Simulation summary

Q: What does DFT-PBEsol give for a neutral Na interstitial in NaY3SiS7 (space group P63) (24-atom cell) (remark: doubtful)?
A: The total spin moment m_s of the cell is 0.343 μB and the maximum spin magnetic moment on a single atom is 0.046 μB.

Task: estimate the PET-MAD-S 1.6 (machine-learned potential) result for CaIrGa4 (space group Pmma).
Answer: B_0 79 GPa

Q: What does DFT-PBEsol give for a (11-20) film of KZnP (about 8 Å thick)?
A: The E_vac − E_CBM is 2.42 eV.

Task: estimate the DFT-r2SCAN result for a Ga atom occupying a Pt lattice site (site 1 of 2) in AlPt2 (space group No. 62) (substitution level 1/16).
Answer: DOS near E_F (about ±0.4 eV) 0.290 states/eV per atom

Task: estimate the DFT-r2SCAN result for a neutral Ge-on-Si antisite defect in Sn2GeSi (space group No. 186) (supercell of 32 atoms).
Answer: DOS near E_F (about ±0.4 eV) 0.191 states/eV per atom

Task: estimate the DFT-HSE06 result for PbSn5O8 (space group No. 10) (remark: doubtful: it includes the strain energy of another functional's geometry).
Answer: mixing energy relative to Pb3O4 and Sn3O4 in the Pbam structure 122.4 meV atom⁻¹

Q: What does WC give for Sc2NO(001) surface (space group No. 15) (6.7 Å slab)?
A: The DOS near E_F (about ±0.2 eV) is 0.268 states/eV per atom.

Q: What does DFT-r2SCAN give for Bi2O3 (space group No. 60)?
A: The formation enthalpy is -1.28 eV atom⁻¹.
Experimentally, Bi2O3 (P21/c) has a formation enthalpy of -577 kJ/mol, or -1.196 eV/atom (298 K).